First-principles data

Q: What does HSE06 hybrid DFT give for the complex formed by an interstitial H atom and substitutional N on the O site in hafnium oxide (Pca21) (charge -1, spin 1/2, on the O site with 3 Hf at a mean 2.10 Å, about C1 symmetry, nucleus: Hf with 7 O at 2.07 to 2.39 Å, 3.21 Å from the atom with the most spin) (remark: hardly checked against measurements for such a metal; this charge is never the stable one; the electron may be partly the host's own; the orbital term is left out, and may be large; the isotropic part lacks core polarization)?
A: The isotropic hyperfine coupling constant of ¹⁷⁷Hf is -8.98 MHz and the ¹⁷⁷Hf anisotropic hyperfine parameter b (A∥ = a + 2b) is 5.59 MHz.

Q: What does r2SCAN on HSE06 geometries give for the complex formed by substitutional W on the Hf site and substitutional Al on the Zr site in ordered Hf0.5Zr0.5O2 (Pc) (polar orthorhombic phase, Hf and Zr in alternate (001) planes, charge -1, spin 1, about C1 symmetry, nucleus: Hf with 7 O at 2.05 to 2.24 Å, 3.46 Å from the atom with the most spin) (remark: hardly checked against measurements for such a metal; the isotropic part lacks core polarization)?
A: The isotropic hyperfine coupling constant of ¹⁷⁷Hf is 6.86 MHz and the ¹⁷⁷Hf anisotropic hyperfine parameter b (A∥ = a + 2b) is 0.29 MHz.